Simulation summary

hydrogen-terminated germanium (111) with one Ge-H bond per top-layer atom, etch step (*Ge)3Ge(OCH3) + H2O(g) → (*Ge)2Ge(OCH3)(OH) + *GeH (H2O breaking the Ge-Ge back bond), 1.25 nm² cell / r2SCAN+rVV10 / Ge-O distance at the transition state (a bond that the reaction forms) 1.92 Å / Ge-H distance at the transition state (a bond that the reaction forms) 1.72 Å / scissile O–H bond length in the transition structure 1.26 angstrom / TS bond distance of the Ge–Ge bond cleaved in the reaction 3.33 angstrom / TS imag. freq. (lower limit) 841 cm^-1